Calculated properties

optB88-vdW//rev-vdW-DF2 gives the reaction SiHF2* → SiF2* + H* on Ru(0001) (remark: the same calculation in rev-vdW-DF2 missed its lab check) an intrinsic activation energy of the surface step, from the adsorbed reactant of 0.02 eV.
RPBE//rev-vdW-DF2 predicts that the dissociation of adsorbed CHNH2 into adsorbed CHNH and H on Mo(110) has an intrinsic activation energy of the surface step, from the adsorbed reactant of 0.82 eV.